Calculated properties

In9As8N (P1) by r2SCAN meta-GGA => shear modulus 30 GPa, Young's modulus 77 GPa
Ba2Sc2O5 (No. 46) by r2SCAN+rVV10 => shear modulus 51 GPa, Young's modulus 133 GPa
NbSi (No. 63) by r2SCAN+rVV10 => shear modulus 109 GPa, Young's modulus 277 GPa
CuHg2InSe4 (No. 8) by r2SCAN+rVV10 => shear modulus 16 GPa, Young's modulus 45 GPa
GaTeI (No. 62) by r2SCAN+rVV10 => shear modulus 11 GPa, Young's modulus 28 GPa
Zn3Al2Te6 (R3) by r2SCAN meta-GGA => shear modulus 21 GPa, Young's modulus 53 GPa
Fe5Co6Si (Immm) by r2SCAN meta-GGA => shear modulus 120 GPa, Young's modulus 300 GPa
ordered CdTe0.75S0.25 (No. 215) by r2SCAN+rVV10 => shear modulus 14 GPa, Young's modulus 37 GPa
MgCdS2 (Pmc21) by r2SCAN+rVV10 => shear modulus 18 GPa, Young's modulus 49 GPa
CuHg2AlTe4 (No. 121) by r2SCAN+rVV10 => shear modulus 18 GPa, Young's modulus 48 GPa
Rb6OBr4 (No. 167) by r2SCAN meta-GGA => shear modulus 8 GPa, Young's modulus 20 GPa
SrPd2Zn9 (No. 141) by r2SCAN meta-GGA => shear modulus 24 GPa, Young's modulus 67 GPa